Computed values

When a 2D form of NiTeS (P3m1) (4 layers) is calculated with r²SCAN, the electronic density of states near the Fermi level (within about 0.2 eV) is 0.435 states/eV per atom.

When a (100) slab of CaMgCu (P4/nmm) (16.9 Å film) is calculated with LDA, the electronic density of states near the Fermi level (within about 0.2 eV) is 0.702 states/eV per atom.

When a (101) slab of V8Mo (I4/mmm) (11.3 Å film) is calculated with r²SCAN+SOC, the electronic density of states near the Fermi level (within about 0.2 eV) is 1.275 states/eV per atom.

We ran LDA on a (100) slab of Co2N (Pnnm) (10.6 Å film) (remark: doubtful: the average over energy may be far from the value at the Fermi level itself, and can even change the other way) and found that its electronic density of states near the Fermi level (within about 0.2 eV) is 0.969 states/eV per atom.

When a film, in (001) orientation, of Fe2Ir5Ni2 (about 11 Å thick (on the ordered crystal's own axes)) is calculated with vdW-DF-C09 (remark: not the ground state), the electronic density of states near the Fermi level (within about 0.2 eV) is 1.235 states/eV per atom, the spin polarisation near the Fermi level is 0.51 % and the maximum spin magnetic moment on a single atom is 2.853 Bohr magnetons.

When a film, in (110) orientation, of YAlSi (about 7 Å thick (on the ordered crystal's own axes), with In for the outermost Al) is calculated with r²SCAN, the electronic density of states near the Fermi level (within about 0.2 eV) is 0.436 states/eV per atom.

We ran r²SCAN on a (110) film of Sc2CoGa (about 9 Å thick, with Al for the outermost Ga) and found that its electronic density of states near the Fermi level (within about 0.2 eV) is 0.843 states/eV per atom.

When a (110) slab of Pt3Ni7 (Pmm2) (4.2 Å film) is calculated with GGA-PBEsol, the electronic density of states near the Fermi level (within about 0.2 eV) is 1.845 states/eV per atom, the spin polarisation near the Fermi level is -69.06 % and the maximum spin magnetic moment on a single atom is 0.849 Bohr magnetons.

When a (110) slab of BaCa4Zn (P4/mmm) (5.4 Å film) is calculated with HSE (remark: doubtful), the electronic density of states near the Fermi level (within about 0.2 eV) is 0.985 states/eV per atom.

We ran HSE on CaRh2GaSi (P4/nmm) and found that its electronic density of states near the Fermi level (within about 0.2 eV) is 0.262 states/eV per atom.

We ran LDA on Zr2SeTe3 (Pm) and found that its electronic density of states near the Fermi level (within about 0.2 eV) is 0.244 states/eV per atom.

We ran r²SCAN on a (010) slab of MnCoB2 (Pmc21) (11.9 Å film) and found that its electronic density of states near the Fermi level (within about 0.2 eV) is 0.349 states/eV per atom, its spin polarisation near the Fermi level is -26.09 % and its maximum spin magnetic moment on a single atom is 3.698 Bohr magnetons.

We ran GGA-PBEsol on the (010) surface of Ba5ZnIn2 (Pbam) (21.2 Å film) and found that its electronic density of states near the Fermi level (within about 0.2 eV) is 0.852 states/eV per atom.

We ran rev-vdW-DF2 on a (001) slab of IrRh (Pmmn) (10.8 Å film) and found that its electronic density of states near the Fermi level (within about 0.2 eV) is 1.302 states/eV per atom.

When MAX-phase Hf2AlC is calculated with HSEsol, the electronic density of states near the Fermi level (within about 0.2 eV) is 0.238 states/eV per atom.

When Nd2Fe2O3Se2 (I4/mmm) is calculated with PBEsol+SOC, the electronic density of states near the Fermi level (within about 0.2 eV) is 1.837 states/eV per atom, the maximum spin magnetic moment on a single atom is 3.047 Bohr magnetons and the magnitude of the largest atomic orbital magnetic moment is 2.234 Bohr magnetons.